Simulation summary

crystal, case, theory, remark, ΔG at 25 °C [kJ mol⁻¹]
NH₃ + Ti(OH)₃(OTi(OH)₃) → Ti(OH)₃(NH₂) + Ti(OH)₄ (in water), "in pure water, 1 M undissociated molecules, continuum solvation only", PBE0-D3(BJ)/SMD//B3LYP-D4, checked against only a few measurements, 28.4